Compound, Symmetry, System, Theory, Largest local spin magnetic moment μ_spin [μ_B]
tetragonal NaNdO₂, "I4₁/amd, tetragonal", on the lattice of NaGdO2, HSEsol, 2.825
trigonal CoZnO₂, "P3m1, trigonal", spins alternating (0001) planes, DFT-PBE, 2.424
WTi2ReS8, P3m1, -, PBE+D3(BJ), 0.420
rhombohedral Hf₂ZrV₂S₁₀, "R3m, rhombohedral", -, DFT-PBE, 1.785
monoclinic Ca₂HfCrO₆, "Pm, monoclinic", -, PBE+U, 2.070
orthorhombic Mn₂CoNi, "Pmmm, orthorhombic", -, DFT-PBE, 2.522
rhombohedral MnTi₂PbO₆, "R3, rhombohedral", -, WC, 4.087
tetragonal Sc₂Cr₂O₇, "I4₁/amd, tetragonal", -, DFT-r2SCAN, 2.070
hexagonal Mn₂SeTe, "P6̄m2, hexagonal", -, DFT-PBE, 4.009
orthorhombic KMn₂F₇, "Cmmm, orthorhombic", -, DFT-r2SCAN, 3.760
Sr3Fe2VO8, P1, -, DFT-r2SCAN, 4.000
monoclinic Na₂CoSnO₄, "C2/m, monoclinic", -, DFT-PBE, 2.569